First-principles data

| Compound | Case | Method | Remark | Zero-point correction to the activation barrier (from the adsorbed state) [eV] | Zero-point correction to the transition-state energy (relative to the separated reactants) [eV] | Zero-point correction to the reaction energy (from the separated reactants to the product) [eV] |
|---|---|---|---|---|---|---|
| amorphous SiO2 with 1.4 free OH per nm² | etch step (*O)3Si(OH) + H2O(g) → (*O)2Si(OH)2 + *OH (H2O breaking the Si-O back bond, with a neighbouring group of the surface as the proton's relay), at the Si that starts bonded to O at 1.62, O at 1.64, O at 1.64 and O at 1.66 Å, whose 1.64 Å bond breaks, 1.45 nm² cell | r²SCAN+rVV10 | one patch of a glass that a learned potential made; one site of one small amorphous model; other bonds change too; the surface is metastable, as it has a lower form | -0.08 | 0.06 | 0.13 |